DFT results

We ran r2SCAN meta-GGA on SnAuCa2 in P4/mmm, #123 and found that its density of states at the Fermi energy is 0.37 per eV per atom.